Simulation summary

PdPb2 (I4/mcm) by r2SCAN, for the best-conducting or the mean polarisation -> lowest plasmon energy ħω_p (highest-conductivity or averaged polarization) 11.76 eV
TlGa2S2 (P-6m2) by r2SCAN+rVV10, for the best-conducting or the mean polarisation -> lowest plasmon energy ħω_p (highest-conductivity or averaged polarization) 15.36 eV
Sc2Mg5Sn2C (R-3m), wavelength: 532, thickness: 10 by PBEsol, for the best-conducting or the mean polarisation -> lowest plasmon energy ħω_p (highest-conductivity or averaged polarization) 12.45 eV
SrPdHg2 (Cmcm) by r2SCAN, for the best-conducting or the mean polarisation -> lowest plasmon energy ħω_p (highest-conductivity or averaged polarization) 9.36 eV
strontium pernitride (I4/mmm) by r2SCAN, for the best-conducting or the mean polarisation -> lowest plasmon energy ħω_p (highest-conductivity or averaged polarization) 3.52 eV
milotaite (PdSbSe) by r2SCAN, for the best-conducting or the mean polarisation -> lowest plasmon energy ħω_p (highest-conductivity or averaged polarization) 6.22 eV
Ti2Pd3AgIn2 (Pn-3m) by r2SCAN, for the best-conducting or the mean polarisation (remark: above a zero of ε1 at 1.47 eV that is too damped to count) -> lowest plasmon energy ħω_p (highest-conductivity or averaged polarization) 12.33 eV
Cu5Zn4Ga (C2/m) by r2SCAN, for the best-conducting or the mean polarisation -> lowest plasmon energy ħω_p (highest-conductivity or averaged polarization) 14.01 eV
KAs8 (P-3m1) by r2SCAN, for the best-conducting or the mean polarisation -> lowest plasmon energy ħω_p (highest-conductivity or averaged polarization) 15.94 eV
RaCdBiP (P4/nmm) by r2SCAN+rVV10, for the best-conducting or the mean polarisation -> lowest plasmon energy ħω_p (highest-conductivity or averaged polarization) 10.57 eV
Mg2PdGa (F-43m) by r2SCAN, for the best-conducting or the mean polarisation -> lowest plasmon energy ħω_p (highest-conductivity or averaged polarization) 1.56 eV
LiGaAl (Cmcm) by r2SCAN, for the best-conducting or the mean polarisation -> lowest plasmon energy ħω_p (highest-conductivity or averaged polarization) 14.04 eV